When Y2PbS (space group I41/amd) is calculated with r²SCAN, the theoretical density is 6.55 g/cm^3, the energy relative to competing phases is 78 meV atom⁻¹, the atomisation energy per atom is 4.95 eV/atom and the D(EF) is 0.17 per eV per atom.
When scandium monochloride (ScCl) (space group R3̄m, no. 166) is calculated with rev-vdW-DF2, the theoretical density is 2.92 g/cm^3, the energy relative to competing phases is 25 meV atom⁻¹ and the D(EF) is 0.97 per eV per atom.
We ran r²SCAN on the calcium zinc antimonide CaZn₂Sb₂ (space group P3̄m1, no. 164) and found that its theoretical density is 5.40 g/cm^3, its energy relative to competing phases is -42 meV atom⁻¹ and its atomisation energy per atom is 2.58 eV/atom.
When Li4MgSb2 (space group R3m) is calculated with r2SCAN+rVV10, the theoretical density is 3.46 g/cm^3, the energy relative to competing phases is 2 meV atom⁻¹ and the atomisation energy per atom is 2.69 eV/atom.
We ran r2SCAN+rVV10 on InSbSe (space group Pnma, no. 62) and found that its theoretical density is 5.92 g/cm^3, its energy relative to competing phases is -20 meV atom⁻¹ and its atomisation energy per atom is 3.17 eV/atom.
When rock-salt scandium monocarbide is calculated with r²SCAN, the theoretical density is 3.70 g/cm^3, the atomisation energy per atom is 6.07 eV/atom and the D(EF) is 0.675 per eV per atom. Measurements on it find a density of 3.59 g/cm³.
When HgMgSi₂As₄ (space group I4̄, no. 82) is calculated with r²SCAN, the theoretical density is 5.09 g/cm^3, the energy relative to competing phases is 17 meV atom⁻¹ and the atomisation energy per atom is 3.11 eV/atom.
We ran r²SCAN on tetragonal Cu₂BaS₂ and found that its theoretical density is 5.72 g/cm^3, its energy relative to competing phases is 20 meV atom⁻¹ and its atomisation energy per atom is 4.25 eV/atom.
We ran r²SCAN on the mercury beryllium sulfide HgBeS₂ (space group I4̄2d, no. 122) and found that its theoretical density is 5.92 g/cm^3, its energy relative to competing phases is 45 meV atom⁻¹ and its atomisation energy per atom is 3.23 eV/atom.
We ran r2SCANh on the silver bismuth selenide Ag₃BiSe₄ (space group C2/m, no. 12) and found that its theoretical density is 7.55 g/cm^3 and its energy relative to competing phases is 52 meV atom⁻¹.
We ran r2SCAN+rVV10 on the barium ruthenium phosphide BaRuP (space group P4/nmm, no. 129) and found that its theoretical density is 5.54 g/cm^3, its energy relative to competing phases is -1 meV atom⁻¹, its atomisation energy per atom is 5.13 eV/atom and its D(EF) is 0.59 per eV per atom.
When tetragonal strontium magnesium tungstate is calculated with r2SCAN+rVV10, the theoretical density is 6.50 g/cm^3, the energy relative to competing phases is -58 meV atom⁻¹ and the atomisation energy per atom is 6.20 eV/atom.